DFT (r2SCAN) predicts that BeZn3Se3Te (space group Pmm2) has an enthalpy of formation of -0.75 eV per atom.

rMS-RPBEl gives Si2GeGa (space group Cm) an enthalpy of formation of 0.27 eV per atom.

DFT (r2SCAN) gives In3Al4SbAs6 (space group Cm) an enthalpy of formation of -0.47 eV per atom.

Measurements on Sc2S3 (Fddd) find a formation enthalpy of -1171.5 kJ/mol, or -2.4284 eV/atom (298 K). DFT (r2SCAN) gives Sc2S3 (space group Pnma) an enthalpy of formation of -2.10 eV per atom.